DFT results

Compound, Space group, Case, Theory, Remark, Result
ZrTiSn, I4/mmm, "(100)-oriented surface, d_slab = 7.9 Å", DFT-r2SCAN, -, density of states within about 0.2 eV of the Fermi energy 0.844 states/eV per atom; spin polarisation in the vicinity of the Fermi level 3.65 %; largest local magnetic moment (spin contribution) 1.555 Bohr magnetons
In5GaP4Sb2, Cm, "point defect V_In⁰ (site 1 of 5), 36-atom supercell, elemental reference states", r2SCAN+D4, doubtful: it includes the strain energy of another functional's geometry, defect formation enthalpy ΔHf 2.3 eV
PtAgCuAl3, Pmm2, -, r2SCAN-L, -, density of states within about 0.4 eV of the Fermi energy 0.399 states/eV per atom
Sc3PdCu8, P3m1, "point defect Pd_Cu⁰ (site 3 of 4), cell size N_atoms = 36", HISS, -, density of states within about 0.4 eV of the Fermi energy 0.438 states/eV per atom
Ca4La2As3O2, I4/mmm, -, HSE12s, -, density of states within about 0.4 eV of the Fermi energy 0.207 states/eV per atom
Zr3Te, P4/mmm, "(110)-oriented surface, d_slab = 7.8 Å", DFT-PBEsol, -, work function φ 3.8 eV
Sr2CaCu2, P4/mbm, "point defect V_Cu⁰, cell size N_atoms = 30", SOGGA, -, density of states within about 0.4 eV of the Fermi energy 0.685 states/eV per atom
WMoS2Se2, P2/m, -, r2SCAN+D3(BJ), -, hole effective mass mh* harmonically averaged over directions 0.839 m₀
SnGeSe2, -, "point defect Bi_Se (next to 2 Ge and 1 Sn) in a sheet, site fraction 1/16", DFT-HSE06, doubtful: it relaxed to a cell whose proportions differ from the given one's by over 8%, calculated largest gap near EF 0.779 eV; calculated occupied-unoccupied gap 0.000 eV
TiNbW2N4, Amm2, "F substituting for N (next to 2 Nb, 1 Ti and 3 W), 1 in 12", DFT-r2SCAN, -, a 2.881 Å; lattice parameter b 5.703 Å; length of lattice vector c 10.11 Å; ⟨d⟩ from the doped site to its 6 NNs 2.286 Å; per-atom volume change ΔV/V0 2.195 %
SrNi2ZnF8, Cmmm, "(100)-oriented surface, d_slab = 10.2 Å", DFT-PBEsol, -, magnetization M 0.3 μB per atom
V2Mo5, C2/m, "(001)-oriented surface, d_slab = 13.6 Å", r2SCAN+rVV10+SOC, doubtful: it includes the strain energy of another functional's geometry, surface energy 3.8 J/m^2
Ti2Ni3Cu, P-3m1, "(11-20) surface, 8.3 Å film", optB86b-vdW, -, density of states within about 0.2 eV of the Fermi energy 0.929 states/eV per atom
Ta4WC5, -, "film with its surfaces parallel to the (100) planes, film thickness ~14 Å, {211}-oriented with respect to the parent cubic axes, V in place of the outermost Ta", PBEsol+DMFT, -, long-time d-shell moment in the paramagnet (maximum over sites) 0.630 Bohr magnetons; largest instantaneous d-shell magnetic moment 1.879 Bohr magnetons; quasi-particle mass in units of the bare band mass 1.328
Mg5Zn3O8, P2/m, "point defect V_Mg⁰ (site 2 of 3), 32-atom supercell, elemental reference states", MACE-MPA-0 (machine-learned potential), -, defect formation enthalpy ΔHf 6.5 eV
HfTa2AlC2, P63/mmc, "point defect N_C, site fraction 1/16", DFT-PBEsol, doubtful: two programs disagree under PBEsol, substitution energy -1.4 eV
Cu2AlGaBr8, C2, -, DFT-HSE06, doubtful: it includes the strain energy of another functional's geometry, formation energy referenced to the I-4 phases of CuGaBr4 and CuAlBr4 0.051 meV atom⁻¹
Al6C3N2, R-3m, "Re substituting for Al (next to 1 N), 1 in 24", DFT-HSE06, doubtful: it includes the strain energy of another functional's geometry, substitution energy 4.3 eV
La5Ir2Zn5, C2/m, "(100)-oriented surface, d_slab = 11.5 Å", r2SCAN+D3(BJ)-ATM, -, density of states within about 0.2 eV of the Fermi energy 0.839 states/eV per atom
SnSi7C8, C2, "point defect N_C (site 1 of 4), site fraction 1/24", DFT-HSE06, doubtful: the cell isn't fully relaxed, calculated largest gap near EF 2.185 eV; calculated occupied-unoccupied gap 0.000 eV
Ti3Pt2NiGe3, Imm2, "(100) surface, 8.2 Å film", DFT-HSE06, -, calculated band gap 0.3 eV
Zr2Cr3Si, P63/mmc, "Ti substituting for Cr, 1 in 18", DFT (LDA), doubtful: it includes the strain energy of another functional's geometry, substitution energy 0.3 eV
La8P3NTe4, R-3m, "point defect V_La⁰ (next to 3 P and 3 Te), cell size N_atoms = 32", DFT-HSE06, -, density of states within about 0.4 eV of the Fermi energy 0.291 states/eV per atom
Nb4WC2N3, P3m1, -, PET-OMat-S (machine-learned potential), -, C44 139.1 GPa; ν (Hill average) 0.268
BaAu4As2, C2/m, -, DFT-r2SCAN, -, average volume per atom 25 Å³/atom
CsScCdCl6, P312, "(11-20)-oriented surface, d_slab = 6.7 Å", DFT-HSE06, -, mean NN distance 2.520 Å; height difference between the highest and lowest nuclei in the film 6.537 Å; min. internuclear distance 2.309 Å
GeO2, Pnma, "(100) surface, 4.8 Å film", DFT-r2SCAN, -, electron affinity χ 4.5 eV
Ti4MnSe8, F-43m, "(001) surface, 15.5 Å film", DFT-PBEsol, -, work function φ 4.9 eV
SrRhCoSi2, I-4m2, "(100)-oriented surface, d_slab = 6.0 Å", HISS, doubtful, density of states within about 0.2 eV of the Fermi energy 0.399 states/eV per atom
W2CoPt4Cu, Pmmm, "point defect Mn_Cu, site fraction 1/4", DFT-r2SCAN, -, density of states within about 0.4 eV of the Fermi energy 0.928 states/eV per atom; spin polarisation in the vicinity of the Fermi level 6.94 %; largest local magnetic moment (spin contribution) 3.152 Bohr magnetons
FeAl5, Pmma, "(001) surface, 6.9 Å film", DFT-r2SCAN, -, mean NN distance 2.526 Å; height difference between the highest and lowest nuclei in the film 5.887 Å; min. internuclear distance 2.466 Å
ZrSeTe, P21/m, "nanosheet, 2L", HSE06+D3(BJ), -, electron affinity χ 5.0 eV